Relaxed structures from a DFT study of Zn at the coincidence interface of Cu(111) with Ti(0001)

They can include metastable forms and reference structures, such as a clean host or a free molecule. Learned potentials proposed many of the starting structures, and made any amorphous part.

A periodic cell (Cu83Ti36Zn), relaxed in r2SCAN with the first 21 atoms held:
120
Lattice="7.5846 4.379 0 -7.5846 4.379 0 0 0 23.9018" pbc="T T T"
Ti -0.795 1.485 19.975
Ti -3.324 2.944 19.976
Ti 1.733 2.944 19.976
Ti -5.852 4.404 19.991
Ti -0.795 4.404 19.991
Ti 4.261 4.404 19.991
Ti -3.324 5.864 19.975
Ti 1.733 5.864 19.975
Ti -0.795 7.323 19.976
Cu -2.06 2.221 22.222
Cu 0.474 2.211 22.222
Cu 2.997 2.221 22.222
Cu -3.33 4.401 22.222
Cu 1.727 4.401 22.222
Cu 6.783 4.401 22.222
Cu -2.054 6.59 22.222
Cu 0.469 6.6 22.222
Cu 3.002 6.59 22.222
Cu -5.852 4.404 22.43
Cu -0.795 4.404 22.43
Cu 4.261 4.404 22.43
Cu -0.794 1.488 0.442
Cu -3.323 5.867 0.442
Cu 1.734 5.867 0.442
Cu 1.735 1.507 0.483
Cu -4.57 3.667 0.484
Cu -2.075 3.668 0.484
Cu 0.487 3.667 0.483
Cu 2.981 3.668 0.484
Cu 5.543 3.667 0.484
Cu -0.794 5.886 0.484
Cu 4.263 5.886 0.483
Cu 0.453 8.047 0.485
Cu 0.469 0.76 2.53
Cu -0.794 2.947 2.53
Cu 1.735 2.949 2.547
Cu 4.263 2.947 2.53
Cu -4.584 5.139 2.531
Cu -2.061 5.141 2.531
Cu 0.472 5.139 2.53
Cu 2.997 5.14 2.53
Cu 5.53 5.14 2.531
Cu 1.735 7.323 2.531
Cu -3.322 2.949 2.551
Cu -0.794 7.328 2.551
Cu -2.054 2.221 4.601
Cu 0.47 2.22 4.595
Cu 3.001 2.22 4.596
Cu -5.848 4.406 4.592
Cu -3.321 4.413 4.601
Cu -0.795 4.412 4.592
Cu 1.737 4.413 4.595
Cu 4.268 4.412 4.592
Cu 6.795 4.414 4.6
Cu -2.059 6.6 4.6
Cu 0.472 6.597 4.601
Cu 2.999 6.598 4.6
Cu 1.735 1.486 6.649
Cu 0.471 3.69 6.648
Cu 3.011 3.685 6.648
Cu -0.79 1.495 6.669
Cu -4.58 3.684 6.66
Cu -2.054 3.682 6.66
Cu 5.535 3.688 6.66
Cu -3.319 5.874 6.669
Cu -0.796 5.873 6.661
Cu 1.738 5.873 6.668
Cu 4.265 5.873 6.661
Cu 0.476 8.057 6.66
Cu 0.465 0.733 8.733
Cu -3.316 2.956 8.725
Cu -0.779 2.962 8.732
Zn 1.74 2.957 8.736
Cu 4.301 2.962 8.733
Cu -2.058 5.122 8.729
Cu 3.005 5.132 8.73
Cu -4.593 5.15 8.733
Cu 0.452 5.171 8.734
Cu 5.514 5.161 8.731
Cu -0.789 7.335 8.725
Cu 1.76 7.34 8.73
Cu 0.527 2.124 10.825
Cu -2.005 2.32 10.812
Cu 3.067 2.322 10.833
Cu -3.419 4.418 10.809
Cu 1.628 4.432 10.83
Cu 6.684 4.416 10.809
Cu -1.989 6.511 10.803
Cu 3.062 6.518 10.802
Cu 0.526 6.708 10.811
Cu -5.839 4.414 10.889
Cu -0.79 4.41 10.889
Cu 4.267 4.418 10.888
Ti -2.494 1.442 13.098
Ti -5.023 2.976 13.095
Ti 0.035 2.987 13.104
Ti 5.09 2.98 13.091
Ti -7.483 4.394 13.096
Ti -2.429 4.395 13.1
Ti 2.635 4.388 13.108
Ti -5.031 5.817 13.106
Ti 0.031 5.82 13.095
Ti -0.789 1.484 15.317
Ti -3.322 2.94 15.32
Ti 1.734 2.939 15.327
Ti -3.319 5.866 15.317
Ti 1.735 5.862 15.317
Ti -0.794 7.319 15.319
Ti -5.847 4.396 15.366
Ti -0.792 4.403 15.366
Ti 4.271 4.4 15.366
Ti -2.479 1.473 17.748
Ti -5.007 2.946 17.748
Ti 0.048 2.948 17.749
Ti 5.105 2.947 17.748
Ti -7.522 4.4 17.747
Ti -2.467 4.4 17.747
Ti 2.591 4.4 17.748
Ti -5.008 5.851 17.748
Ti 0.049 5.852 17.747

A periodic cell (Cu83Ti36Zn), relaxed in r2SCAN with the first 21 atoms held:
120
Lattice="7.5846 4.379 0 -7.5846 4.379 0 0 0 23.9018" pbc="T T T"
Ti -0.795 1.485 19.975
Ti -3.324 2.944 19.976
Ti 1.733 2.944 19.976
Ti -5.852 4.404 19.991
Ti -0.795 4.404 19.991
Ti 4.261 4.404 19.991
Ti -3.324 5.864 19.975
Ti 1.733 5.864 19.975
Ti -0.795 7.323 19.976
Cu -2.06 2.221 22.222
Cu 0.474 2.211 22.222
Cu 2.997 2.221 22.222
Cu -3.33 4.401 22.222
Cu 1.727 4.401 22.222
Cu 6.783 4.401 22.222
Cu -2.054 6.59 22.222
Cu 0.469 6.6 22.222
Cu 3.002 6.59 22.222
Cu -5.852 4.404 22.43
Cu -0.795 4.404 22.43
Cu 4.261 4.404 22.43
Cu -0.792 1.488 0.442
Cu -3.321 5.867 0.443
Cu 1.736 5.867 0.443
Cu 1.736 1.507 0.483
Cu -4.568 3.668 0.484
Cu -2.074 3.668 0.484
Cu 0.489 3.667 0.483
Cu 2.983 3.668 0.485
Cu 5.545 3.667 0.484
Cu -0.792 5.886 0.483
Cu 4.265 5.886 0.483
Cu 0.455 8.047 0.485
Cu 0.472 0.761 2.53
Cu -3.318 2.95 2.55
Cu -0.79 2.946 2.528
Cu 1.738 2.95 2.55
Cu 4.266 2.946 2.532
Cu -4.582 5.141 2.531
Cu -2.056 5.14 2.53
Cu 0.476 5.14 2.53
Cu 3.002 5.141 2.531
Cu 5.533 5.139 2.53
Cu 1.738 7.325 2.532
Cu -0.79 7.326 2.55
Cu -2.049 2.22 4.596
Cu 0.475 2.221 4.596
Cu 3.006 2.222 4.602
Cu -5.844 4.411 4.596
Cu -3.318 4.416 4.597
Cu -0.786 4.411 4.591
Cu 1.745 4.416 4.597
Cu 4.271 4.41 4.596
Cu 6.798 4.41 4.597
Cu -2.054 6.598 4.601
Cu 0.479 6.598 4.601
Cu 3.004 6.601 4.6
Cu -2.051 3.685 6.649
Cu 0.49 3.691 6.65
Cu -0.783 1.488 6.659
Cu 1.741 1.494 6.66
Cu -4.574 3.689 6.66
Cu 3.013 3.683 6.66
Cu 5.54 3.685 6.66
Cu -3.314 5.875 6.67
Cu -0.787 5.872 6.659
Cu 1.748 5.876 6.669
Cu 4.27 5.873 6.658
Cu 0.483 8.058 6.66
Cu 0.488 0.734 8.733
Cu -3.318 2.956 8.727
Zn -0.756 2.962 8.742
Cu 1.762 2.955 8.728
Cu 4.297 2.963 8.732
Cu -2.054 5.134 8.731
Cu 3.007 5.123 8.729
Cu -4.589 5.16 8.732
Cu 0.472 5.175 8.73
Cu 5.515 5.152 8.732
Cu -0.78 7.337 8.726
Cu 1.77 7.341 8.731
Cu 0.557 2.125 10.829
Cu -2.003 2.324 10.832
Cu 3.07 2.322 10.815
Cu -3.416 4.421 10.809
Cu 1.637 4.418 10.806
Cu 6.693 4.422 10.808
Cu -1.983 6.521 10.805
Cu 3.068 6.513 10.805
Cu 0.533 6.703 10.813
Cu -5.832 4.408 10.884
Cu -0.784 4.425 10.902
Cu 4.273 4.417 10.886
Ti -5.028 2.981 13.094
Ti 0.02 2.984 13.105
Ti 5.081 2.98 13.095
Ti -7.488 4.399 13.095
Ti -2.435 4.396 13.1
Ti 2.621 4.391 13.097
Ti -5.037 5.823 13.096
Ti 0.024 5.825 13.099
Ti 5.08 5.817 13.106
Ti -0.795 1.483 15.32
Ti -3.326 2.943 15.322
Ti 1.729 2.942 15.322
Ti -3.327 5.864 15.317
Ti 1.733 5.863 15.315
Ti -0.8 7.324 15.319
Ti -5.853 4.4 15.363
Ti -0.799 4.404 15.366
Ti 4.257 4.399 15.365
Ti -2.483 1.473 17.748
Ti -5.01 2.949 17.748
Ti 0.046 2.949 17.749
Ti 5.103 2.948 17.748
Ti -7.524 4.401 17.747
Ti -2.469 4.401 17.748
Ti 2.587 4.401 17.748
Ti -5.011 5.853 17.747
Ti 0.046 5.854 17.747

A periodic cell (Cu83Ti36Zn), relaxed in r2SCAN with the first 21 atoms held:
120
Lattice="7.5846 4.379 0 -7.5846 4.379 0 0 0 23.9018" pbc="T T T"
Ti -0.795 1.485 19.975
Ti -3.324 2.944 19.976
Ti 1.733 2.944 19.976
Ti -5.852 4.404 19.991
Ti -0.795 4.404 19.991
Ti 4.261 4.404 19.991
Ti -3.324 5.864 19.975
Ti 1.733 5.864 19.975
Ti -0.795 7.323 19.976
Cu -2.06 2.221 22.222
Cu 0.474 2.211 22.222
Cu 2.997 2.221 22.222
Cu -3.33 4.401 22.222
Cu 1.727 4.401 22.222
Cu 6.783 4.401 22.222
Cu -2.054 6.59 22.222
Cu 0.469 6.6 22.222
Cu 3.002 6.59 22.222
Cu -5.852 4.404 22.43
Cu -0.795 4.404 22.43
Cu 4.261 4.404 22.43
Cu -0.795 1.488 0.443
Cu -3.322 5.867 0.442
Cu 1.734 5.866 0.443
Cu 1.735 1.507 0.483
Cu -4.569 3.667 0.483
Cu -2.075 3.668 0.484
Cu 0.487 3.667 0.484
Cu 2.981 3.668 0.485
Cu 5.543 3.667 0.484
Cu -0.793 5.886 0.483
Cu 4.263 5.885 0.483
Cu 0.453 8.047 0.484
Cu 0.468 0.76 2.529
Cu -3.322 2.948 2.55
Cu -0.795 2.946 2.53
Cu 1.734 2.948 2.55
Cu 4.263 2.946 2.531
Cu -4.584 5.139 2.53
Cu -2.059 5.14 2.53
Cu 0.472 5.138 2.531
Cu 2.997 5.139 2.531
Cu 5.528 5.139 2.532
Cu -0.793 7.327 2.55
Cu 1.735 7.324 2.529
Cu -2.056 2.22 4.6
Cu 0.469 2.22 4.597
Cu 3.003 2.22 4.598
Cu -5.848 4.41 4.591
Cu -3.319 4.414 4.597
Cu -0.791 4.41 4.594
Cu 1.737 4.411 4.599
Cu 4.265 4.41 4.598
Cu 6.793 4.414 4.598
Cu -2.057 6.6 4.599
Cu 0.474 6.597 4.598
Cu 2.998 6.598 4.597
Cu -0.793 1.496 6.664
Cu 1.735 1.493 6.653
Cu -4.579 3.686 6.652
Cu -2.052 3.682 6.658
Cu 0.476 3.685 6.658
Cu 3.005 3.678 6.66
Cu 5.535 3.687 6.66
Cu -3.315 5.876 6.664
Cu -0.791 5.872 6.658
Cu 1.739 5.87 6.664
Cu 4.262 5.873 6.66
Cu 0.476 8.059 6.652
Cu 0.462 0.747 8.712
Cu -3.317 2.955 8.722
Cu -0.771 2.962 8.726
Cu 1.74 2.955 8.722
Cu 4.29 2.963 8.729
Cu -2.055 5.124 8.724
Cu 2.999 5.12 8.727
Cu -4.591 5.166 8.713
Cu 0.458 5.156 8.726
Cu 5.512 5.16 8.728
Cu -0.788 7.335 8.722
Cu 1.762 7.331 8.713
Cu 0.527 2.143 10.796
Cu -1.999 2.324 10.807
Cu 3.061 2.336 10.818
Zn -5.844 4.413 10.844
Cu -3.411 4.422 10.798
Cu 1.63 4.419 10.803
Cu 6.673 4.417 10.812
Cu -1.992 6.511 10.8
Cu 3.073 6.501 10.809
Cu 0.523 6.689 10.802
Cu -0.787 4.413 10.882
Cu 4.269 4.413 10.877
Ti -5.029 2.976 13.11
Ti 0.029 2.985 13.094
Ti 5.085 2.981 13.09
Ti -7.49 4.397 13.113
Ti -2.428 4.392 13.097
Ti 2.625 4.394 13.093
Ti -5.026 5.822 13.114
Ti 0.022 5.819 13.096
Ti 5.082 5.82 13.091
Ti -0.797 1.489 15.317
Ti -3.324 2.941 15.321
Ti 1.728 2.943 15.321
Ti -3.318 5.863 15.318
Ti 1.73 5.86 15.317
Ti -0.799 7.317 15.321
Ti -5.851 4.401 15.377
Ti -0.795 4.401 15.366
Ti 4.262 4.401 15.359
Ti -2.482 1.473 17.747
Ti -5.01 2.947 17.749
Ti 0.048 2.948 17.748
Ti 5.103 2.949 17.748
Ti -7.525 4.401 17.748
Ti -2.468 4.4 17.747
Ti 2.589 4.401 17.747
Ti -5.009 5.852 17.749
Ti 0.046 5.853 17.747

A periodic cell (Cu83Ti36Zn), relaxed in r2SCAN with the first 21 atoms held:
120
Lattice="7.5846 4.379 0 -7.5846 4.379 0 0 0 23.9018" pbc="T T T"
Ti -0.795 1.485 19.975
Ti -3.324 2.944 19.976
Ti 1.733 2.944 19.976
Ti -5.852 4.404 19.991
Ti -0.795 4.404 19.991
Ti 4.261 4.404 19.991
Ti -3.324 5.864 19.975
Ti 1.733 5.864 19.975
Ti -0.795 7.323 19.976
Cu -2.06 2.221 22.222
Cu 0.474 2.211 22.222
Cu 2.997 2.221 22.222
Cu -3.33 4.401 22.222
Cu 1.727 4.401 22.222
Cu 6.783 4.401 22.222
Cu -2.054 6.59 22.222
Cu 0.469 6.6 22.222
Cu 3.002 6.59 22.222
Cu -5.852 4.404 22.43
Cu -0.795 4.404 22.43
Cu 4.261 4.404 22.43
Cu -0.789 1.48 0.442
Cu -3.317 5.859 0.442
Cu 1.739 5.858 0.442
Cu 1.74 1.5 0.483
Cu -4.565 3.659 0.482
Cu -2.07 3.66 0.484
Cu 0.491 3.659 0.482
Cu 2.987 3.66 0.484
Cu 5.548 3.659 0.482
Cu -0.789 5.878 0.484
Cu 4.268 5.879 0.484
Cu 0.458 8.038 0.484
Cu 0.478 0.746 2.529
Cu -3.313 2.935 2.55
Cu -0.785 2.932 2.528
Cu 1.744 2.934 2.548
Cu 4.273 2.932 2.529
Cu -4.575 5.125 2.53
Cu -2.051 5.125 2.531
Cu 0.481 5.124 2.53
Cu 3.006 5.125 2.531
Cu 5.538 5.125 2.529
Cu -0.785 7.313 2.55
Cu 1.744 7.31 2.529
Cu -2.042 2.2 4.598
Cu 0.483 2.199 4.593
Cu 3.017 2.2 4.597
Cu -5.834 4.388 4.591
Cu -3.308 4.394 4.599
Cu -0.779 4.389 4.592
Cu 1.751 4.392 4.596
Cu 4.28 4.39 4.593
Cu 6.807 4.393 4.596
Cu -2.045 6.578 4.599
Cu 0.487 6.576 4.598
Cu 3.011 6.579 4.599
Cu 1.754 1.465 6.648
Cu 0.495 3.658 6.65
Cu -0.772 1.468 6.66
Cu -4.563 3.659 6.658
Cu -2.037 3.655 6.656
Cu 3.026 3.655 6.653
Cu 5.554 3.66 6.656
Cu -3.301 5.848 6.669
Cu -0.776 5.843 6.657
Cu 1.756 5.844 6.666
Cu 4.281 5.846 6.657
Cu 0.494 8.029 6.653
Cu 0.492 0.703 8.711
Cu -3.297 2.92 8.721
Cu -0.751 2.933 8.714
Cu 1.77 2.921 8.704
Cu 4.316 2.932 8.725
Cu -4.577 5.125 8.724
Cu -2.036 5.091 8.73
Cu 0.478 5.122 8.723
Cu 3.021 5.091 8.727
Cu 5.536 5.126 8.723
Cu -0.767 7.294 8.718
Cu 1.783 7.302 8.722
Zn 0.562 2.087 10.788
Cu -1.977 2.28 10.799
Cu 3.111 2.279 10.799
Cu 6.698 4.349 10.79
Cu -3.397 4.369 10.791
Cu 1.661 4.377 10.79
Cu -1.965 6.469 10.818
Cu 3.088 6.476 10.815
Cu 0.558 6.653 10.796
Cu -5.812 4.357 10.873
Cu -0.764 4.378 10.896
Cu 4.287 4.383 10.88
Ti -2.515 1.453 13.094
Ti -5.034 2.988 13.096
Ti 5.076 2.994 13.096
Ti -7.493 4.423 13.088
Ti -2.446 4.418 13.092
Ti 2.616 4.406 13.092
Ti -5.055 5.837 13.092
Ti 0.009 5.842 13.092
Ti 0.006 3.012 13.164
Ti -0.809 1.482 15.326
Ti -3.321 2.953 15.316
Ti 1.735 2.952 15.331
Ti -3.34 5.872 15.314
Ti 1.72 5.863 15.312
Ti -0.798 7.338 15.318
Ti -5.862 4.415 15.361
Ti -0.817 4.436 15.379
Ti 4.249 4.419 15.363
Ti -2.486 1.478 17.749
Ti -5.012 2.952 17.744
Ti 5.101 2.953 17.742
Ti -7.527 4.405 17.748
Ti 2.585 4.406 17.749
Ti -5.014 5.856 17.748
Ti 0.044 5.86 17.749
Ti 0.042 2.956 17.751
Ti -2.475 4.406 17.75

A periodic cell (Cu84Ti36Zn), relaxed in r2SCAN with the first 21 atoms held:
121
Lattice="7.5846 4.379 0 -7.5846 4.379 0 0 0 23.9018" pbc="T T T"
Ti -0.795 1.485 19.975
Ti -3.324 2.944 19.976
Ti 1.733 2.944 19.976
Ti -5.852 4.404 19.991
Ti -0.795 4.404 19.991
Ti 4.261 4.404 19.991
Ti -3.324 5.864 19.975
Ti 1.733 5.864 19.975
Ti -0.795 7.323 19.976
Cu -2.06 2.221 22.222
Cu 0.474 2.211 22.222
Cu 2.997 2.221 22.222
Cu -3.33 4.401 22.222
Cu 1.727 4.401 22.222
Cu 6.783 4.401 22.222
Cu -2.054 6.59 22.222
Cu 0.469 6.6 22.222
Cu 3.002 6.59 22.222
Cu -5.852 4.404 22.43
Cu -0.795 4.404 22.43
Cu 4.261 4.404 22.43
Cu -0.788 1.493 0.429
Cu -3.315 5.871 0.434
Cu 1.741 5.87 0.431
Cu 1.742 1.511 0.472
Cu -4.563 3.672 0.472
Cu -2.069 3.673 0.475
Cu 0.495 3.671 0.472
Cu 2.988 3.671 0.475
Cu 5.549 3.671 0.473
Cu -0.787 5.89 0.473
Cu 4.269 5.892 0.471
Cu 0.457 8.05 0.474
Cu 0.478 0.767 2.508
Cu -3.31 2.961 2.53
Cu -0.779 2.955 2.509
Cu 1.749 2.953 2.53
Cu 4.275 2.954 2.517
Cu -4.571 5.147 2.514
Cu -2.048 5.149 2.517
Cu 0.484 5.147 2.51
Cu 3.009 5.147 2.509
Cu 5.539 5.151 2.509
Cu -0.787 7.335 2.532
Cu 1.744 7.333 2.507
Cu -2.035 2.241 4.565
Cu 0.489 2.227 4.567
Cu 3.022 2.227 4.58
Cu -5.834 4.421 4.56
Cu -3.301 4.43 4.582
Cu -0.773 4.423 4.568
Cu 1.753 4.419 4.564
Cu 4.282 4.424 4.566
Cu 6.8 4.427 4.566
Cu -2.045 6.612 4.587
Cu 0.485 6.611 4.564
Cu 3.016 6.613 4.56
Cu -0.773 1.517 6.622
Cu 1.762 1.504 6.625
Cu -4.563 3.709 6.613
Cu -2.025 3.709 6.636
Cu 0.495 3.681 6.617
Cu 3.035 3.695 6.617
Cu 5.549 3.704 6.639
Cu -0.773 5.884 6.627
Cu 1.758 5.886 6.593
Cu 4.306 5.902 6.604
Cu 0.477 8.089 6.604
Cu -3.296 5.891 6.671
Cu 0.503 5.114 8.626
Cu 3.078 5.193 8.599
Cu 1.721 7.363 8.6
Cu 0.481 0.826 8.678
Cu -0.783 2.949 8.723
Cu -3.319 2.996 8.657
Cu 1.8 2.991 8.662
Cu 4.343 2.993 8.732
Cu -2.04 5.119 8.738
Cu -4.595 5.195 8.726
Cu 5.593 5.163 8.709
Cu -0.76 7.313 8.678
Cu 2.02 4.519 10.643
Cu 2.874 6.774 10.647
Cu 0.477 6.372 10.701
Zn -6.396 4.216 10.792
Cu 4.401 5.035 10.838
Cu -0.765 1.486 10.902
Cu 1.458 2.188 10.944
Cu -2.422 3.103 10.931
Cu -0.247 4.025 10.863
Cu 3.731 2.771 11.041
Cu -4.087 4.756 11.039
Cu -1.321 7.983 10.959
Cu -1.887 5.714 11.06
Ti -2.474 1.479 13.124
Ti 0.023 2.925 13.136
Ti -5.003 2.955 13.077
Ti 2.577 4.366 13.075
Ti 0.008 5.855 13.108
Ti 0.022 0.031 13.172
Ti -2.49 4.394 13.192
Ti -5.01 5.852 13.181
Ti -2.485 7.308 13.191
Ti 1.729 5.86 15.316
Ti -0.812 1.489 15.373
Ti -3.349 2.925 15.368
Ti 1.72 2.951 15.361
Ti -5.848 4.378 15.366
Ti -0.793 4.41 15.371
Ti 4.237 4.402 15.356
Ti -3.333 5.861 15.411
Ti -0.795 7.308 15.384
Ti -5.022 2.951 17.748
Ti 2.592 4.403 17.747
Ti -2.494 1.46 17.759
Ti 0.037 2.957 17.763
Ti 5.095 2.962 17.765
Ti -7.515 4.401 17.763
Ti -2.459 4.393 17.762
Ti -5.027 5.841 17.763
Ti 0.044 5.841 17.754

A periodic cell (Cu84Ti36Zn), relaxed in r2SCAN with the first 21 atoms held:
121
Lattice="7.5846 4.379 0 -7.5846 4.379 0 0 0 23.9018" pbc="T T T"
Ti -0.795 1.485 19.975
Ti -3.324 2.944 19.976
Ti 1.733 2.944 19.976
Ti -5.852 4.404 19.991
Ti -0.795 4.404 19.991
Ti 4.261 4.404 19.991
Ti -3.324 5.864 19.975
Ti 1.733 5.864 19.975
Ti -0.795 7.323 19.976
Cu -2.06 2.221 22.222
Cu 0.474 2.211 22.222
Cu 2.997 2.221 22.222
Cu -3.33 4.401 22.222
Cu 1.727 4.401 22.222
Cu 6.783 4.401 22.222
Cu -2.054 6.59 22.222
Cu 0.469 6.6 22.222
Cu 3.002 6.59 22.222
Cu -5.852 4.404 22.43
Cu -0.795 4.404 22.43
Cu 4.261 4.404 22.43
Cu -0.795 1.487 0.433
Cu -3.323 5.866 0.43
Cu 1.732 5.866 0.43
Cu 1.733 1.507 0.473
Cu -4.568 3.666 0.473
Cu -2.076 3.666 0.474
Cu 0.485 3.666 0.474
Cu 2.978 3.666 0.473
Cu 5.542 3.667 0.472
Cu -0.795 5.887 0.471
Cu 4.262 5.885 0.473
Cu 0.452 8.047 0.473
Cu 0.466 0.761 2.515
Cu -3.322 2.944 2.533
Cu -0.797 2.943 2.517
Cu 1.727 2.947 2.532
Cu 4.258 2.946 2.508
Cu -4.586 5.139 2.509
Cu -2.062 5.138 2.507
Cu 0.468 5.14 2.509
Cu 2.99 5.137 2.509
Cu 5.525 5.138 2.515
Cu -0.796 7.331 2.527
Cu 1.735 7.324 2.508
Cu -2.058 2.212 4.585
Cu 0.461 2.218 4.587
Cu 2.993 2.221 4.566
Cu -5.848 4.41 4.563
Cu -3.322 4.408 4.564
Cu -0.797 4.407 4.563
Cu 1.722 4.412 4.57
Cu 4.254 4.41 4.562
Cu 6.79 4.417 4.577
Cu -2.059 6.6 4.557
Cu 0.474 6.604 4.563
Cu 2.996 6.592 4.569
Cu 1.728 1.486 6.624
Cu -4.585 3.665 6.61
Cu -2.051 3.677 6.619
Cu 0.461 3.685 6.64
Cu 2.975 3.694 6.611
Cu 5.515 3.696 6.602
Cu -3.321 5.874 6.595
Cu -0.777 5.876 6.598
Cu 1.73 5.873 6.63
Cu 4.258 5.865 6.639
Cu 0.479 8.069 6.62
Cu -0.796 1.49 6.674
Cu 4.211 2.978 8.606
Cu -4.576 5.093 8.616
Cu -2.011 5.168 8.607
Cu -0.839 7.352 8.611
Cu 0.461 0.715 8.734
Cu 1.732 2.912 8.671
Cu -3.289 2.971 8.667
Cu -0.749 2.968 8.735
Cu 0.503 5.142 8.721
Cu 2.981 5.172 8.716
Cu 5.485 5.172 8.739
Cu 1.723 7.305 8.702
Cu -2.238 6.759 10.639
Cu 2.966 1.978 10.671
Cu -3.068 4.493 10.663
Cu 3.683 4.183 10.846
Cu -3.603 2.146 10.938
Cu 1.195 3.609 10.94
Cu -5.33 4.014 10.85
Cu -0.689 5.027 10.866
Cu 1.756 5.86 10.907
Zn 0.067 7.48 10.853
Cu 0.612 1.338 11.06
Cu -1.34 2.764 11.051
Cu 5.969 4.749 11.058
Ti 2.558 1.478 13.088
Ti -5.018 2.928 13.129
Ti 5.132 2.965 13.072
Ti -2.46 4.373 13.087
Ti 2.583 4.412 13.129
Ti 0.051 0.038 13.219
Ti -2.472 1.489 13.194
Ti 0.057 2.94 13.19
Ti 0.07 5.849 13.151
Ti -3.313 5.871 15.313
Ti -0.793 1.497 15.421
Ti 1.75 2.938 15.367
Ti -3.33 2.96 15.369
Ti -5.83 4.416 15.369
Ti -0.81 4.4 15.37
Ti 4.28 4.379 15.36
Ti 1.743 5.864 15.366
Ti -0.807 7.311 15.373
Ti 5.098 2.953 17.75
Ti -2.46 4.406 17.749
Ti -5.007 5.845 17.749
Ti -2.494 1.467 17.764
Ti -5.016 2.96 17.763
Ti 0.048 2.966 17.767
Ti -7.51 4.397 17.765
Ti 2.604 4.402 17.759
Ti 0.043 5.843 17.761

A slab (Cu83Ti36Zn, net moment 9.8 μB), relaxed in r2SCAN with the first 21 atoms held:
120
Lattice="7.5846 4.379 0 -7.5846 4.379 0 0 0 34.55" pbc="T T F"
Ti -0.796 1.485 13.37
Ti -3.325 2.944 13.371
Ti 1.732 2.944 13.371
Ti -5.853 4.404 13.387
Ti -0.796 4.404 13.387
Ti 4.26 4.404 13.387
Ti -3.324 5.863 13.37
Ti 1.732 5.863 13.37
Ti -0.796 7.323 13.371
Cu -2.06 2.221 15.617
Cu 0.474 2.211 15.617
Cu 2.997 2.221 15.617
Cu -3.33 4.401 15.617
Cu 1.726 4.401 15.617
Cu 6.783 4.401 15.617
Cu -2.054 6.59 15.617
Cu 0.468 6.6 15.617
Cu 3.002 6.59 15.617
Cu -5.853 4.404 15.825
Cu -0.796 4.404 15.825
Cu 4.26 4.404 15.825
Ti -2.478 1.483 6.497
Ti -5.007 2.937 6.494
Ti 0.05 2.937 6.494
Ti -7.54 4.4 6.498
Ti -2.484 4.4 6.498
Ti 2.573 4.399 6.498
Ti -5.006 5.862 6.497
Ti 0.05 5.862 6.497
Ti -2.478 7.316 6.493
Ti -0.794 1.483 8.698
Ti -3.325 2.94 8.698
Ti 1.731 2.94 8.697
Ti -5.85 4.399 8.692
Ti -0.793 4.398 8.692
Ti 4.263 4.398 8.692
Ti -3.322 5.862 8.698
Ti 1.734 5.862 8.698
Ti -0.797 7.319 8.697
Ti -2.491 1.467 11.146
Ti -5.018 2.959 11.146
Ti 0.039 2.959 11.146
Ti 5.095 2.959 11.146
Ti -7.519 4.401 11.146
Ti -2.462 4.401 11.146
Ti 2.594 4.401 11.146
Ti -5.019 5.846 11.147
Ti 0.038 5.846 11.146
Cu -0.792 1.487 17.744
Cu -3.32 5.865 17.743
Cu 1.736 5.865 17.743
Cu 1.736 1.506 17.785
Cu -4.568 3.666 17.784
Cu -2.073 3.667 17.786
Cu 0.488 3.666 17.785
Cu 2.983 3.667 17.786
Cu 5.544 3.666 17.784
Cu -0.792 5.885 17.784
Cu 4.265 5.885 17.784
Cu 0.455 8.046 17.786
Cu 0.47 0.758 19.836
Cu -0.791 2.944 19.836
Cu 4.265 2.943 19.835
Cu -4.582 5.137 19.835
Cu -2.058 5.137 19.835
Cu 0.474 5.137 19.835
Cu 2.998 5.137 19.835
Cu 5.531 5.137 19.835
Cu 1.737 7.323 19.835
Cu -3.32 2.947 19.853
Cu 1.736 2.947 19.854
Cu -0.792 7.326 19.853
Cu -2.055 2.216 21.907
Cu 0.471 2.216 21.908
Cu 3.001 2.216 21.907
Cu -5.848 4.406 21.903
Cu -3.321 4.408 21.905
Cu -0.792 4.406 21.903
Cu 1.736 4.408 21.907
Cu 4.265 4.406 21.9
Cu 6.793 4.408 21.907
Cu -2.057 6.595 21.905
Cu 0.473 6.594 21.905
Cu 2.999 6.595 21.905
Cu -0.791 1.487 23.974
Cu 1.737 1.487 23.972
Cu -4.584 3.676 23.97
Cu -2.058 3.678 23.968
Cu 0.472 3.677 23.972
Cu 3.003 3.678 23.968
Cu 5.529 3.676 23.97
Cu -3.319 5.866 23.972
Cu -0.792 5.866 23.97
Cu 1.737 5.866 23.972
Cu 4.264 5.866 23.97
Cu 0.473 8.053 23.968
Cu 0.477 0.76 26.03
Cu -3.315 2.949 26.031
Cu -0.787 2.949 26.03
Cu 1.741 2.949 26.03
Cu 4.269 2.949 26.031
Cu -4.579 5.138 26.028
Cu -2.051 5.138 26.031
Cu 0.477 5.139 26.028
Cu 3.005 5.138 26.032
Cu 5.533 5.138 26.029
Cu -0.787 7.329 26.031
Cu 1.741 7.329 26.031
Cu -2.06 2.219 28.077
Cu 3.015 2.219 28.077
Cu -5.838 4.402 28.076
Cu -3.315 4.409 28.072
Cu -0.791 4.417 28.076
Cu 1.746 4.417 28.077
Cu 4.269 4.409 28.073
Cu 6.793 4.401 28.077
Cu -2.051 6.598 28.073
Cu 0.477 6.599 28.071
Cu 3.005 6.598 28.073
Zn 0.477 2.219 28.22
